Simulation summary

## atomic Br adlayer on Al-terminated Al3Ta(110), in-plane cell area 1.4 nm²
optB88-vdW//rev-vdW-DF2 results
remark: not checked against measurements; the surface itself rearranges; at best metastable in rev-vdW-DF2; may be far too high, as forms that rebuild the surface were set aside
adlayer formation energy per adsorbate at 9.3/nm², with gas-phase Br2 as the reference state: -1.78 eV